Simulation summary

Crystal; Case; Method; Remark; Vertical level above valence band of β-Ga2O3 (charge -1 to -2) [eV]; Relaxation energy after the vertical transition (charge -1 to -2) [eV]; Vertical level above valence band of β-Ga2O3 (charge -2 to -1) [eV]; Relaxation energy after the vertical transition (charge -2 to -1) [eV]; Mass-weighted displacement ΔQ between the charge states (-1/-2) [amu^½ Å]
interstitial O near the interface of non-crystalline Al2O3 on β-Ga2O3(-201); 4.2 Å into the β-Ga2O3 from interface 1, bonded to 2 O at charge +2, bonded to 3 Ga at charge -2; HSE06 hybrid DFT; "one site in one model; a metastable level; not converged with the cell's size; this method missed its lab check; includes rebonding"; 5.12; 2.36; 0.98; 1.78; 4.8